DFT results

Q: What does PET-MAD-S 1.6 (machine-learned potential) give for Br3IK2Te [#42]?
A: The formation energy per atom is -1.3 eV per atom.

Q: What does PET-OMat-S (machine-learned potential) give for PdSiSr [#198]?
A: The formation energy per atom is -0.7 eV per atom.